First-principles data

- hexagonal Hf(0001)/cubic GaN(111)A junction: r2SCAN+rVV10 (remark: this method failed a lab check: work of separation) interfacial work of separation 5.16 J/m2
- Fd-3m La2Hf2O7(110) on Im-3m W(110): r2SCAN+rVV10 (remark: an idealized interface; this method failed its lab check) inverse interfacial capacitance density at fixed ionic positions 4.4 m²/F, additional equivalent oxide thickness (EOT) with clamped ions 1.5 Å
- hexagonal CuAlO2(10-10)/kesterite Cu2ZnSnS4(100) junction: r2SCAN+rVV10 minimum interfacial distance 2.05 Å
- VSi2 on Si(001), with segregated W: r2SCAN with HSE06 band edges (remark: this method failed its lab check) Schottky barrier height for electrons 0.72 eV, Schottky barrier height for holes 0.40 eV
- zircon-type CaCrO4(110)/orthorhombic CaH2(001) junction: r2SCAN+rVV10 interfacial work of separation 0.61 J/m2, minimum interfacial distance 2.34 Å, interface dipole 0.76 eV
- Pm-3m Ni3Ge(111) on P41212 TeO2(101): r2SCAN+rVV10 (remark: this method failed a lab check: work of separation) interfacial work of separation 1.02 J/m2
- NbC/H-terminated diamond(111): r2SCAN with HSE06 band edges (remark: this method failed its lab check) Schottky barrier height for electrons 4.58 eV, Schottky barrier height for holes 0.72 eV
- monoclinic Ir4Si5(100)/fcc Ni(110) junction: r2SCAN+rVV10 interfacial work of separation 3.70 J/m2, minimum interfacial distance 2.19 Å, ΔΦ (Ir4Si5 relative to Ni) 0.49 eV
- cubic RuAl(110) on top of monoclinic HfSe3(001): r2SCAN+rVV10 with HSE06 band edges (remark: this method failed a lab check: a barrier's change between two metals on one substrate) Schottky barrier height for electrons 0.03 eV, Schottky barrier height for holes 0.80 eV
- bcc W(110)/orthorhombic Si2N2O(110) junction: r2SCAN+rVV10 minimum interfacial distance 2.22 Å, interface dipole 0.26 eV
- amorphous Al0.8Hf0.2O1.6 on monolayer WS2: dielectric-dependent PBE0 (remark: a learned potential made the glass; this method failed its lab check) computed dielectric film band gap (E_g) 7.077 eV
- AlAs0.3125P0.6875/GaAs0.8125Sb0.1875 on GaAs(001): HSE06 with spin–orbit coupling conduction band offset of GaAs0.8125Sb0.1875 with respect to AlAs0.3125P0.6875 0.227 eV, valence band offset of AlAs0.3125P0.6875 with respect to GaAs0.8125Sb0.1875 -1.118 eV, computed bandgap of AlAs0.3125P0.6875 1.880 eV, computed bandgap of GaAs0.8125Sb0.1875 0.989 eV